First-principles data

1. cubic KCrVF6 (F-43m, no. 216): r2SCAN+U formation enthalpy -3.07 eV/atom
2. ScNiSi3 (Cmmm): DFT (r2SCAN) theoretical density 4.14 g/cm^3, decomposition energy (negative if stable) -22 meV per atom, E_coh 5.18 eV/atom, electronic density of states at the Fermi level N(EF) 0.24 per eV per atom; vs lab value: ScNiSi3 (Amm2): density = 4.09 g/cm³ (measured density)
3. tetragonal U2Pt2Sn (P42/mnm, no. 136), no spin: DFT (r2SCAN) theoretical density 15.77 g/cm^3, E_coh 5.70 eV/atom, electronic density of states at the Fermi level N(EF) 1.651 per eV per atom
4. cubic Rb2Ba2(O2)3 (I213, no. 199): DFT (r2SCAN) atomic volume 17.9 A^3/atom
5. monoclinic NiTa3S6 (Cm, no. 8): DFT (r2SCAN) (remark: the magnetic order is undecided) maximum on-site magnetic moment 1.29 μB, net magnetization 0.11 T, magnitude of the spin polarisation of the Fermi-level density of states 22 %, lowest energy among non-FM spin configurations, referenced to FM 1 meV per magnetic atom
6. orthorhombic GdBiF6 (Amm2, no. 38): DFT (r2SCAN) formation enthalpy -3.49 eV/atom
7. Ni2Mo5Se13 (P-6m2): DFT (r2SCAN) atomic volume 21.0 A^3/atom
8. orthorhombic Mn2SnSe3S (Amm2, no. 38): DFT (r2SCAN) formation enthalpy -0.73 eV/atom